DFT results

Compound; Case; Theory; Remark; C 1s binding energy (referenced to the vacuum level of the adsorbate-free surface, calibrated to one measured line) [eV]
pristine (1̄11) facet of m-ZrO₂; "C atom (bonded to H, 2 C and Co; one of 5 alike) of intact adsorbed CoCp(CO)2, 0.75 nm⁻² coverage"; HSE06 ΔSCF on r2SCAN+rVV10 geometries; "its lab check passed, but had no case like this; less sure, as electrons probably drifted into a level that the hole pulls down"; 289.58
clean (100) surface of germanium with p(2×2) ordering of buckled dimers; "C atom (bonded to 3 H and Pt; one of 3 alike) of intact adsorbed Pt(MeCp)Me3, 0.78 nm⁻² coverage"; HSE06 ΔSCF on r2SCAN+rVV10 geometries; "its lab check passed, but had no case like this; partly dissociated, with a bond stretched by over 18%; at best metastable, as a reacted form is lower"; 288.08